Computed values

Compound & Space group & System & Functional & Remark & Result \\
\hline
LiSiS & R-3m & - & r2SCAN+D4 & - & volume 18.5 Å³/atom \\
pyrite-type NiS2 & Pa-3 & (511) surface & DFT-r2SCAN & may be polar & surface energy 0.72 J/m2 \\
CdIn & Pm-3m & wavelength: 633, thickness: 10 & PBEsol, from the optical spectrum & - & plasma energy of the free electrons 10.10 eV \\
MgGaAlSiN₄ & Pc & - & r2SCAN+rVV10 & - & density 3.98 g/cm³; energy above competing phases 5 meV/atom; cohesive energy 5.38 eV/atom \\